AlIn₃ (No. 221); DFT-PBEsol (remark: doubtful: the cell and its end members may not have kept one structure); ΔH_mix from the Fm3̄m end members Al and In 111.1 meV per atom